Simulation summary

At the HSE06 level, Ba2MnCo3Sb4 (space group C222) (remark: doubtful: it includes the strain energy of another functional's geometry) shows a ΔE_mix vs. I4/mmm BaCo2Sb2 and I4/mmm BaMn2Sb2 of 24.30 meV atom⁻¹.